(201)-oriented Mg₂BO₄H surface in No. 33 by r2SCAN+rVV10 -> surface energy 1.31 J m⁻²
(101̄1)-oriented RaNaP surface in No. 194 by r²SCAN (remark: perhaps lowered by a distortion) -> surface energy 0.49 J m⁻²
(011̄1)-oriented α-quartz SiO₂ surface in No. 154 by PBEsol -> surface energy 1.09 J m⁻² [observed: SiO2 (quartz, P3121): mean surface energy = 0.78 J/m² (powder)]
(0001)-oriented Zr₃CsF₁₃ surface in No. 166 by r2SCAN+rVV10 -> surface energy 0.22 J m⁻²
Be23Si5N22 in Pm, (10-2) surface by r²SCAN (remark: may be polar) -> surface energy 2.32 J m⁻²
(112)-oriented TaCs₉As₈I₆ surface in No. 75 by r2SCAN+rVV10 (remark: perhaps lowered by a distortion) -> surface energy 0.18 J m⁻²
(111̄)-oriented ZnMnCaP₂ surface in No. 11 by r²SCAN -> surface energy 0.64 J m⁻²
(101)-oriented MnBaO₂ surface in No. 122 by r²SCAN (remark: may be polar) -> surface energy 0.77 J m⁻²
(102)-oriented In₃Li surface in No. 62 by r²SCAN -> surface energy 0.45 J m⁻²
(011̄5)-oriented NiCo₃U₄ surface in No. 160 by r²SCAN -> surface energy 2.06 J m⁻²
Mo3B4O15 in Pm, (010) surface by r²SCAN (remark: may be polar) -> surface energy 2.22 J m⁻²
(114)-oriented CdY₂S₄ surface in No. 119 by r²SCAN -> surface energy 0.63 J m⁻²
(111)-oriented Co₃Si₅ surface in No. 118 by r²SCAN (remark: perhaps lowered by a distortion) -> surface energy 0.83 J m⁻²
(110)-oriented TaMn₂Ba₄SbO₁₁F surface in No. 8 by r²SCAN -> surface energy 1.01 J m⁻²
(101)-oriented GaFeMn₂ surface in No. 123 by r²SCAN -> surface energy 1.95 J m⁻²
(010)-oriented Ca₃GeS₂ surface in No. 63 by r²SCAN -> surface energy 0.47 J m⁻²
(110)-oriented WCuKS₄ surface in No. 82 by r²SCAN -> surface energy 0.16 J m⁻²
Ba3Mn2As2Te2 in I4/mmm, (105) surface by r²SCAN -> surface energy 0.57 J m⁻²
Nb3Al in P42/n, (101) surface by r²SCAN -> surface energy 2.09 J m⁻²
(100)-oriented GaVTi₂ surface in No. 216 by r²SCAN -> surface energy 1.81 J m⁻²
(213̄0)-oriented AlMn₃Ti₂ surface in No. 194 by r²SCAN -> surface energy 2.08 J m⁻²
(110)-oriented Fe₂MnF₈ surface in No. 65 by r2SCAN+U -> surface energy 0.42 J m⁻²
thortveitite (Sc₂Si₂O₇), (201̄) surface by r²SCAN -> surface energy 1.23 J m⁻²
(0001)-oriented Mn₁₁V₃Nb₄ surface in No. 164 by PBEsol -> surface energy 3.15 J m⁻²